Computed values

Within DFT (r2SCAN), a (001)-oriented surface of orthorhombic BaCl$_2$ (d$_{slab}$ = 14.0 Å) is found to have a calculated minimum direct band gap of 5.816 eV. The (100) surface of Ag2SnTe3 (space group Imm2) (9.1 Å film) was studied in DFT-LDA (remark: doubtful), where its work function Φ equals 5.2 eV. A neutral Ru vacancy in MoRu (space group P-6m2) (36-atom cell) was studied in DFT (PBE), where its average outward displacement of the defect's nearest neighbors equals -0.006 Å and its maximum host-atom displacement equals 0.052 Å. Within PBE+D3(BJ), the (010) surface of Al4P3As (space group Cm) (3.9 Å film) is found to have an electron affinity χ of 3.8 eV.